Calculated properties

* Mn2Rh4Ir3 (C2/m): DFT-r2SCAN electrons per atom (filled shells, Mn 3d) 5.5, band centre from the Fermi level (filled shells, Mn 3d) -2.98 eV, electrons per atom (filled shells, Rh 4d) 8.2, band centre from the Fermi level (filled shells, Rh 4d) -3.08 eV, electrons per atom (filled shells, Ir 5d) 7.9, band centre from the Fermi level (filled shells, Ir 5d) -3.52 eV
* Hf3PdAl3Si2 (P-62m): DFT-r2SCAN electrons per atom (filled shells, Si 3p) 2.9, band centre from the Fermi level (filled shells, Si 3p) -4.01 eV
* AmPO4 (P2_1/c): DFT-r2SCAN electrons per atom (filled shells, O 2p) 4.9, band centre from the valence band top (filled shells, O 2p) -4.43 eV
* K4P2O6·4H2O (Cc): DFT-r2SCAN electrons per atom (filled shells, O 2p) 5.1, band centre from the valence band top (filled shells, O 2p) -3.14 eV